## GeSe2 (Fdd2)
r²SCAN+rVV10 results
incompressibility: 21 GPa

## NaCaB4C4 (I422), spin-orbit: if heavy
r2SCAN results
minimum over directions of the phonon-limited resistivity ρ at 300 K (r2SCAN, with SOC correction if any): 18.49 micro-ohm cm
r2SCAN electrical resistivity anisotropy ratio (max/min, including any SOC correction): 2.45
r2SCAN Ziman electron-phonon resistivity at 77 K, SOC-corrected where applicable: 1.83 micro-ohm cm
phonon-limited temperature coefficient of resistivity α (300 K): 0.513 % per K
Drude relaxation time at 300 K (r2SCAN, with any spin-orbit correction): 17.2 fs
Drude plasma frequency from r2SCAN, SOC-corrected where applicable: 3.52 eV

## CdSnAs2 (cadmium tin arsenide) (I-42d), temperature: 300, grain: 50
Boltzmann equation in PET-MAD, on a structure that the potential relaxed and DFT didn't results
orientationally averaged lattice thermal conductivity κ_lat with grain-boundary scattering (d = 50 nm, T = 300 K, ML potential, BTE): 2.66 W/m-K

## LaSmGd2Cu2TiO10 (P21)
r²SCAN+U results
remark: 4f moments left out
net magnetic moment μ: 0.00 Bohr magnetons per atom

## Cs2CdGeI6 (Fm-3m)
HSE06 results
calculated energy gap: 1.20 eV

## HoAuS2 (holmium gold sulfide) (R-3m)
r²SCAN+rVV10 results
remark: 4f levels left out
calculated energy gap: 2.03 eV

## Ge5P12Se5 (P21/m), (0 0 1) slab
r²SCAN+rVV10 results
VBM depth below vacuum: 5.54 eV

## PdAu2Be3 intermetallic (P4mm)
r2SCAN results
ΔH_f: -0.27 eV/atom